First-principles data

Formula  System  Theory  Remark  Log10 of the uptake rate on bare Si over that on SiO2 (400 °C)  Log10 of the uptake rate on bare Si over that on SiO2 (500 °C)  Log10 of the uptake rate on bare Si over that on SiO2 (600 °C)
clean silicon (100) with p(2×2) buckled dimers versus amorphous SiO2 with OH groups at a density of 4.1 nm⁻²  initial uptake of GeCl4 with no inhibitor, precursor supplied at 10 Pa  transition-state theory on HSE06-D3(BJ)//r2SCAN+rVV10 (no better than guessing on published processes)  r2SCAN+rVV10 missed its lab check on sticking probabilities; first steps on ideal surfaces, not a film's selectivity; one patch of a glass that a learned potential made; the reference surface relaxed to a lower form; the slab has a lower form; this approach missed its lab check on selectivity; uptake on SiO2 may be too high; uptake on bare Si may be too low  7.1  6.4  5.8